First-principles data

[r²SCAN] TiTa2C2 (R-3m): misfit strain for the best symmetry-preserving match to AlN(0001) = 0.1 %, area of the smallest interface cell matching the AlN(0001) substrate to within 2% = 8 Å², epitaxial strain on AlN(0001) (best simple symmetry-preserving lattice match) = 0.1 %, strain ε at the optimal simple lattice match with AlN(0001) = 0.1 %
[r²SCAN] zeta-Ta₄C₃ (#166): misfit strain for the best symmetry-preserving match to AlN(0001) = 0.9 %, area of the smallest interface cell matching the AlN(0001) substrate to within 2% = 8 Å², epitaxial strain on AlN(0001) (best simple symmetry-preserving lattice match) = 0.9 %, strain ε at the optimal simple lattice match with AlN(0001) = 0.9 %
[r²SCAN] rhombohedral HfTaC₂ (#166): misfit strain for the best symmetry-preserving match to AlN(0001) = 3.2 %, area of the smallest interface cell matching the AlN(0001) substrate to within 2% = 109 Å², epitaxial strain on AlN(0001) (best simple symmetry-preserving lattice match) = 3.2 %, strain ε at the optimal simple lattice match with AlN(0001) = 3.2 %
[r²SCAN] trigonal Ta₃C₂ (#164): misfit strain for the best symmetry-preserving match to AlN(0001) = 0.7 %, area of the smallest interface cell matching the AlN(0001) substrate to within 2% = 8 Å², epitaxial strain on AlN(0001) (best simple symmetry-preserving lattice match) = 0.7 %, strain ε at the optimal simple lattice match with AlN(0001) = 0.7 %